{"compound": "CdRb4P2", "space_group": "R-3m", "system": "element: Rb", "method": "PET-OMAD, harmonic (on a structure that the potential relaxed and DFT didn't)", "lowest zone-center optical phonon frequency (MLIP, imaginary shown as negative) [cm⁻¹]": 34, "highest Γ-point phonon frequency without LO-TO splitting (machine-learning potential) [cm⁻¹]": 344, "lowest cell-doubling zone-boundary phonon frequency (MLIP, imaginary modes shown as negative) [cm⁻¹]": 19, "imaginary soft-mode frequency from an ML potential (most negative value, 0 if none) [cm⁻¹]": 0, "highest phonon wavenumber calculated with a machine-learning force field [cm⁻¹]": 368, "average phonon frequency from a machine-learning interatomic potential [cm⁻¹]": 100}
{"compound": "Ge2(OH)3F", "space_group": "P31m", "method": "r²SCAN", "optical dielectric constant calculated with r2SCAN": 3.09}
{"compound": "MgLi2Sb", "space_group": "Fm-3m", "method": "r²SCAN, for the best-conducting or the mean polarisation", "threshold energy for interband transitions to give ε″ = 1 (most conductive or averaged polarisation) [eV]": 1.35, "first plasmon energy Ep (best-conducting or mean polarisation) [eV]": 1.53}
{"compound": "CuHg2Cl2", "space_group": "P-4m2", "method": "optB86b-vdW", "largest site-resolved magnetic moment [μ_B]": 0.23, "saturation magnetization [T]": 0.03, "abs((N_↑ − N_↓)/(N_↑ + N_↓)) at EF [%]": 67, "energy of the lowest non-ferromagnetic order relative to the ferromagnetic state [meV per magnetic atom]": 10}